{"compound": "β-Al1.5In0.25Ga0.25O3/β-(AlxGa1−x)2O3 (x = 0.625) heterostructure on β-Al1.25Ga0.75O3(001)", "method": "a dielectric-dependent hybrid + SOC", "electron barrier from the first layer into the second layer [eV]": 0.320, "theoretical band gap of the first layer [eV]": 6.400, "theoretical band gap of the second layer [eV]": 6.701}
{"compound": "Pmmn Cu3Al(100) on R-3c ZnCO3(10-14)", "method": "r2SCAN+rVV10", "minimum distance across the interface d_min [Å]": 1.89, "interfacial dipole [eV]": -0.09}